Q: What does optB88-vdW//rev-vdW-DF2 give for the reaction Ru(acac)2(CO)2* → Ru(CH3C(O)CHC(CH2)O)(acac)(CO)2* + H* on Ru(10-15) precovered with 10.6 B per nm² (1.69 nm² cell, acac: acetylacetonate) (remark: the same calculation in rev-vdW-DF2 missed its lab check on clean surfaces' barriers; the search may have missed a lower arrangement of the layer; the clean surface was searched harder than the layer; it binds differently on the clean surface)?
A: The difference in gas-referenced transition-state energy between the covered and clean surfaces (covered − clean) is 0.63 eV.

Q: What does r²SCAN+rVV10 with HSE06 band edges give for Si on Bi's site in BiSbTe3 (P2/m) (an ordered alloy) (remark: a charge may not be stable; a further charge may be stable; this method missed its lab check)?
A: The most positive stable charge is 1 e and the lowest stable charge state is -1 e.

Task: estimate the r²SCAN result for interstitial O near the interface of SiO2 on Si0.5Ge0.5(001) strained to Si (3.7 Å into the amorphous SiO2 from interface 2, bonded to 1 O + 1 Si at charge 0, bonded to 2 Si at charge -2, Fermi level at the VBM of Si0.5Ge0.5, against O2 molecules) (remark: one site in one model; not converged with the cell's size; its depth differs with its charge; not checked against measurements).
Answer: defect formation energy in charge state -2 -0.08 eV

Task: estimate the transition-state theory with Eckart tunneling on CCSD(T)//ωB97X-D3(BJ) result for the reaction of RhCl3F3 with HCl to form RhCl4F2 and HF in the gas phase (remark: the same calculation in ωB97M-V missed its lab check on rates; a large T1 diagnostic; a ground state's spin is unsure; a species has a lower, rearranged form; overstated, as the saddle lies below the reactants; its basis overbinds saddles with such heavy atoms, so the barrier is probably too low).
Answer: log10 k_HPL at 100 °C (k in cm³/molecule/s) -11.3, log10 k_HPL at 200 °C (k in cm³/molecule/s) -11.6, log10 k_HPL at 300 °C (k in cm³/molecule/s) -11.8 and log10 k_HPL at 400 °C (k in cm³/molecule/s) -11.9